{"formula": "tetragonal ordered CaS0.75Se0.25", "sg": "P4/mmm", "case": "1 GPa", "xc": "DFT (LDA)", "calculated VBM–CBM gap [eV]": 1.9}
{"formula": "HfSeTe", "sg": "P-3m1", "xc": "rVV10", "D(E) averaged from about 0.2 eV below to about 0.2 eV above E_F [states/eV per atom]": 0.252}
{"formula": "orthorhombic Pb2HgS3", "sg": "Cmcm", "xc": "DFT-HSE06", "crystal density [g/cc]": 7.828, "mean NN distance [Å]": 2.641, "a [Å]": 6.005, "unit-cell parameter b [Å]": 16.82, "cell parameter along the c axis [Å]": 5.975, "mean distance between the mercury site and the 6 closest atoms [Å]": 2.839}
{"formula": "rhombohedral BaRhAg2", "sg": "R3m", "xc": "HSE12s+SOC", "calculated VBM–CBM gap [eV]": 0.0}